Computed values

Formula  Symmetry  Case  Functional  Semilocal IP [eV]  CBM depth below vacuum (semi-local functional) [eV]
Cs2CuSb  Cmcm  (100) face  r2SCAN+rVV10  1.52  0.14